Computed values

Formula  System  Method  Remark  Result
vacuum-separated HfO₂ (1̄11) slab containing 6 cation layers and constructed from the monoclinic structure (space group P21/c)  with 2 H2O taken up on each face, doped with 1 Si for Hf per 44 Å² cell, dopants in the second cation layer  LDA on r2SCAN+rVV10 geometries  not checked against measurements  Si substitution energy referenced to α-cristobalite (taken up) and monoclinic HfO₂ (given off) 1.617 eV per Si
vacuum-separated ZrO₂ (1̄11) slab containing 6 cation layers and constructed from the monoclinic structure (space group P21/c)  with 2 H2O taken up on each face, doped with 1 Si for Zr per 44 Å² cell, dopants in the outermost cation layer  r2SCAN+rVV10  not checked against measurements; includes a lasting rearrangement of the host  Si substitution energy referenced to α-cristobalite (taken up) and monoclinic ZrO₂ (given off) 0.728 eV per Si